Within rev-vdW-DF2//r2SCAN+rVV10, the etch step *GaCl + *N + HF(g) + HF(g) → *GaCl-F + *N-H + HF(g), where F is shared with Ga and Ga (HF splitting its H-F bond over GaCl and N, with a second HF as the proton's relay) on 3/4-ML Cl-covered GaN(0001) (ML = one Cl per top Ga) (N site with initial N–Ga bond lengths of 1.93, 1.94, 1.95 and 1.98 Å, cell area 1.05 nm²) (remark: not checked against measurements; a higher saddle may lie on the way; other bonds change too; the polar slab has an unscreened field; the product isn't quite the equation's; the saddle covers only a later part of the step; the saddle covers only part of the step) is found to have an Ea,reverse relative to an intermediate of 0.72 eV. Within HISS, the oxygen monovacancy in the near-interface region of HfO₂/SiO₂ on (001) Si₀.₇₅Ge₀.₂₅ under Si-matched in-plane strain (2.6 Å into the amorphous SiO2 from interface 1, the upper (001) face of Si0.75Ge0.25 against SiO2, total charge 0, reaction: among the atoms of Si-Si + HF, a step that breaks F-H and forms Hf-O, O-Hf, Si-H and Si-F) (remark: one path at one site in one model; a more direct path may be much lower; not checked against measurements) is found to have an energy of the transition state relative to the final state of 4.92 eV. Within HSE06+D3(BJ), an O dangling bond (backed by two Al) near the interface of amorphous Al₂O₃ on monolayer MoS₂ (1.6 Å into the amorphous Al2O3 from interface 1, total charge 0, reaction: O-H + H′2 → O-H′ + HH′) (remark: one path at one site in one model; an end point may not be fully relaxed; not checked against measurements) is found to have an energy of the transition state relative to the final state of 1.57 eV. The etch step (*Si)SiI3 → *SiI + SiI2(g) (SiI2 leaving; once the site has reacted with 2 HI) on (2×1)-reconstructed Si(100) surface with each dimer atom capped by a single H (1.18 nm² surface cell) was studied in r2SCAN+rVV10 (remark: this method missed its lab check on barriers; may include the relief of strain in an etched pit), where its reverse barrier height measured from the adsorbed product state equals 0.42 eV.